Q: What does optB88-vdW on rev-vdW-DF2 geometries give for an ordered monolayer of the sulfonic acid C6H6O3S (R-SO3H → RSO3* + H*, R = phenyl, H* on a surface anion) on bare (10-10) surface of GaN (4.06 × 10¹⁴ molecules/cm², 2 per cell) (remark: not checked against measurements)?
A: The SAM formation energy per molecule vs the unfunctionalized surface and gas-phase precursor (negative if exothermic) is -3.96 eV.

Q: What does DFT-r2SCAN give for the complex formed by a substitutional gallium impurity at the yttrium site and a missing yttrium atom (Ga(Y)–v(Y)) in cubic yttrium sesquioxide [Ia-3, #206] (at the energy minimum of the migration path) (remark: a rival form or path lies close; an unsure charge correction; not checked against measurements)?
A: The defect relaxation volume in charge state -3 at EF = E_VBM is 6.8 Å3 and the trace of the relaxation volume tensor for q = -3, EF at the CBM is -6.3 Å3.

Task: estimate the PBEsol at r²SCAN's lattice result for a native silicon interstitial (Si(i)) in zinc blende carborundum (3C polytype, +4 charge state, Td symmetry).
Answer: mean Si–C distance (defect Si to 4 C neighbours) 1.831 Å

Q: What does transition-state theory on rev-vdW-DF2//r²SCAN+rVV10 give for the reaction PH2C(CH3)3(g) → PHC(CH3)3* + H* (dissociative adsorption; PHC(CH3)3 goes to the Al atom and H to the As atom) at two bonded surface atoms (bare Al and bare As) on clean (110) surface of AlAs (lateral cell size 1.36 nm²) (remark: r2SCAN+rVV10 missed its lab check on barriers)?
A: The log10(k/s⁻¹) from the adsorbed state at 400 °C is 3.3, the log10(k/s⁻¹) from the adsorbed state at 550 °C is 5.1 and the log10(k/s⁻¹) from the adsorbed state at 700 °C is 6.3.